First-principles data

1. LaAg₃ [P6₃/mmc, hexagonal]: r²SCAN intraband plasma frequency 3.87 eV, Fermi velocity vF (rms) 4.87 ×10⁵ m/s, resistivity–mean free path product (ρλ) 17.4 ×10⁻¹⁶ Ω m², plasma frequency along the direction where it is lowest 3.80 eV, largest principal plasma frequency 4.02 eV, ρλ product along the best axis 16.9 ×10⁻¹⁶ Ω m²
2. pyrochlore Cu₂Hg₂SF₆: r²SCAN intraband plasma frequency 1.16 eV, Fermi velocity vF (rms) 1.61 ×10⁵ m/s, resistivity–mean free path product (ρλ) 61.0 ×10⁻¹⁶ Ω m², degree of transport spin polarisation -100 %
3. FePd₂F₈ [C2/m, monoclinic]: r2SCAN+U intraband plasma frequency 1.87 eV, Fermi velocity vF (rms) 3.98 ×10⁵ m/s, resistivity–mean free path product (ρλ) 56.3 ×10⁻¹⁶ Ω m², plasma frequency along the direction where it is lowest 0.12 eV, largest principal plasma frequency 3.23 eV, ρλ product along the best axis 18.8 ×10⁻¹⁶ Ω m²
4. Y₂CuAg [P4/mmm, tetragonal]: r²SCAN intraband plasma frequency 5.08 eV, Fermi velocity vF (rms) 6.33 ×10⁵ m/s, resistivity–mean free path product (ρλ) 12.4 ×10⁻¹⁶ Ω m², plasma frequency along the direction where it is lowest 5.03 eV, largest principal plasma frequency 5.18 eV, ρλ product along the best axis 11.6 ×10⁻¹⁶ Ω m²
5. Ca6Ag16N [Im-3m]: r²SCAN intraband plasma frequency 3.16 eV, Fermi velocity vF (rms) 5.12 ×10⁵ m/s, resistivity–mean free path product (ρλ) 27.6 ×10⁻¹⁶ Ω m²
6. TiCuZnIn [Pmmm, orthorhombic]: r²SCAN intraband plasma frequency 3.14 eV, Fermi velocity vF (rms) 4.02 ×10⁵ m/s, resistivity–mean free path product (ρλ) 22.6 ×10⁻¹⁶ Ω m², plasma frequency along the direction where it is lowest 2.90 eV, largest principal plasma frequency 3.40 eV, ρλ product along the best axis 18.8 ×10⁻¹⁶ Ω m²
7. VMo₂Cr [F4̄3m, cubic]: r²SCAN intraband plasma frequency 5.65 eV, Fermi velocity vF (rms) 5.97 ×10⁵ m/s, resistivity–mean free path product (ρλ) 9.88 ×10⁻¹⁶ Ω m², degree of transport spin polarisation -39 %
8. Ca₈PdAu₅ [I4̄, tetragonal]: r²SCAN intraband plasma frequency 2.86 eV, Fermi velocity vF (rms) 3.65 ×10⁵ m/s, resistivity–mean free path product (ρλ) 24.0 ×10⁻¹⁶ Ω m², plasma frequency along the direction where it is lowest 2.70 eV, largest principal plasma frequency 2.93 eV, ρλ product along the best axis 23.1 ×10⁻¹⁶ Ω m²
9. MgRhCuIn [Pmmm, orthorhombic]: r²SCAN intraband plasma frequency 5.97 eV, Fermi velocity vF (rms) 7.20 ×10⁵ m/s, resistivity–mean free path product (ρλ) 10.5 ×10⁻¹⁶ Ω m², plasma frequency along the direction where it is lowest 5.11 eV, largest principal plasma frequency 6.39 eV, ρλ product along the best axis 9.37 ×10⁻¹⁶ Ω m²
10. LaPt2In7 [I4/mmm]: r²SCAN intraband plasma frequency 5.07 eV, Fermi velocity vF (rms) 8.75 ×10⁵ m/s, resistivity–mean free path product (ρλ) 17.7 ×10⁻¹⁶ Ω m², plasma frequency along the direction where it is lowest 3.91 eV, largest principal plasma frequency 5.56 eV, ρλ product along the best axis 15.0 ×10⁻¹⁶ Ω m²
11. Ni₂₀Zn₃B₆ [Fm3̄m, cubic]: r²SCAN intraband plasma frequency 2.45 eV, Fermi velocity vF (rms) 2.21 ×10⁵ m/s, resistivity–mean free path product (ρλ) 20.7 ×10⁻¹⁶ Ω m²
12. CrRh₄CuGa₂ [P4/mmm, tetragonal]: r²SCAN intraband plasma frequency 2.99 eV, Fermi velocity vF (rms) 3.53 ×10⁵ m/s, resistivity–mean free path product (ρλ) 21.2 ×10⁻¹⁶ Ω m², plasma frequency along the direction where it is lowest 2.99 eV, largest principal plasma frequency 3.00 eV, ρλ product along the best axis 19.7 ×10⁻¹⁶ Ω m²
13. NbW₅ [Cmmm, orthorhombic]: r²SCAN intraband plasma frequency 6.74 eV, Fermi velocity vF (rms) 8.91 ×10⁵ m/s, resistivity–mean free path product (ρλ) 10.5 ×10⁻¹⁶ Ω m², plasma frequency along the direction where it is lowest 6.58 eV, largest principal plasma frequency 6.82 eV, ρλ product along the best axis 10.1 ×10⁻¹⁶ Ω m²
14. CeAu3Al7 [R-3c]: r²SCAN intraband plasma frequency 2.99 eV, Fermi velocity vF (rms) 5.11 ×10⁵ m/s, resistivity–mean free path product (ρλ) 30.8 ×10⁻¹⁶ Ω m², plasma frequency along the direction where it is lowest 1.80 eV, largest principal plasma frequency 3.43 eV, ρλ product along the best axis 24.2 ×10⁻¹⁶ Ω m²
15. La6Te3SeS2 [C2/m]: r2SCAN+rVV10 intraband plasma frequency 2.39 eV, Fermi velocity vF (rms) 4.37 ×10⁵ m/s, resistivity–mean free path product (ρλ) 39.7 ×10⁻¹⁶ Ω m², plasma frequency along the direction where it is lowest 1.26 eV, largest principal plasma frequency 2.82 eV, ρλ product along the best axis 29.3 ×10⁻¹⁶ Ω m²
16. Co3Ga4 [C2/m]: r²SCAN intraband plasma frequency 2.67 eV, Fermi velocity vF (rms) 4.03 ×10⁵ m/s, resistivity–mean free path product (ρλ) 34.9 ×10⁻¹⁶ Ω m², plasma frequency along the direction where it is lowest 2.33 eV, largest principal plasma frequency 2.85 eV, ρλ product along the best axis 31.4 ×10⁻¹⁶ Ω m²